gaseous YF2⁺, singlet, cation of: yttrium difluoride / ωB97X-D3(BJ) / Y–F distance (center to ligand): 1.916 Å / θ_F-Y-F: 114 degrees
gaseous YF3⁻, doublet, anion of: yttrium trifluoride / ωB97X-D3(BJ) / Y–F distance (center to ligand): 2.047 Å / F-Y-F bond angle (min.): 109 degrees / largest angle subtended at Y by two F atoms: 110 degrees